Calculations on IrPd₃Ge₄ (C2/m, no. 12) (in the unit cell of Co₃IrGe₄) with PBEsol yield an electronic density of states near the Fermi level (within about 0.2 eV) of 0.334 states/eV per atom.
Calculations on Zn₃Ba₂ (R3̄m, no. 166) with r2SCAN yield an electronic density of states near the Fermi level (within about 0.2 eV) of 1.083 states/eV per atom.
With r2SCAN+SOC, we obtain for Heusler Au₂MnIn (in the unit cell of MgMnAu₂) an electronic density of states near the Fermi level (within about 0.2 eV) of 0.330 states/eV per atom, a maximum local spin moment of 4.039 μ_B and a largest single-atom μ_orb (magnitude) of 0.015 μ_B.
Calculations on AuIrHf (Cmcm, no. 63) with OFR2 yield an electronic density of states near the Fermi level (within about 0.2 eV) of 0.462 states/eV per atom.
Calculations on MgHf2Pt4Zn (R-3m) (+2.4% uniaxial strain along [0001], other dimensions held) with OFR2 yield an electronic density of states near the Fermi level (within about 0.2 eV) of 0.498 states/eV per atom.
Calculations on YC₂ (C2/m, no. 12) with r2SCAN+SOC yield an electronic density of states near the Fermi level (within about 0.2 eV) of 0.098 states/eV per atom.
With TPSS, we obtain for Zn₂CuRu (R3̄m, no. 166) an electronic density of states near the Fermi level (within about 0.2 eV) of 0.542 states/eV per atom and an average vF of 4.700 10⁵ m/s.
With HSE06, we obtain for InCr (Fd3̄m, no. 227) an electronic density of states near the Fermi level (within about 0.2 eV) of 0.341 states/eV per atom and a maximum local spin moment of 4.250 μ_B.
With MS2, we obtain for 3R-NbS2 (R3m) an electronic density of states near the Fermi level (within about 0.2 eV) of 0.916 states/eV per atom and an average vF of 2.225 10⁵ m/s.
With PBEsol, we obtain for Pd₄MnTi₃ (P4/mmm, no. 123) an electronic density of states near the Fermi level (within about 0.2 eV) of 0.628 states/eV per atom.
With HSE06, we obtain for CoVGe₂ (P4/nmm, no. 129) ((001) plane strained biaxially by -1%) an electronic density of states near the Fermi level (within about 0.2 eV) of 0.407 states/eV per atom, a total energy per atom referenced to zero strain of 2.583 meV/atom and a mean biaxial stress (tension positive) of -3.432 GPa.
Calculations on CoRhZr₄ (I422, no. 97) with vdW-DF-cx yield an electronic density of states near the Fermi level (within about 0.2 eV) of 1.267 states/eV per atom.
With HSE06, we obtain for In₃BN₂P₂ (P3m1, no. 156) ((0001) plane strained biaxially by -2.4%) an electronic density of states near the Fermi level (within about 0.2 eV) of 0.070 states/eV per atom.
Calculations on Co3Cu3Sb2 (Amm2) with vdW-DF2 yield an electronic density of states near the Fermi level (within about 0.2 eV) of 0.885 states/eV per atom, a spin polarization near EF of -38.99 % and a maximum local spin moment of 1.039 μ_B.
Calculations on Ti₂YS₄I (P4/mmm, no. 123) (-3% biaxial strain parallel to (001), zero out-of-plane strain) with PBEsol yield an electronic density of states near the Fermi level (within about 0.2 eV) of 0.463 states/eV per atom, a total energy per atom referenced to zero strain of 36.43 meV/atom and a mean biaxial stress (tension positive) of -8.326 GPa.
Calculations on ordered Sn₀.₅Ge₀.₅ (C2/m, no. 12) with revTPSS yield an electronic density of states near the Fermi level (within about 0.2 eV) of 0.445 states/eV per atom.